1. Ge2SiC [P-4m2]: r2SCAN meta-GGA density of states N(E) averaged over approximately E_F ± 0.4 eV 0.058 states/eV per atom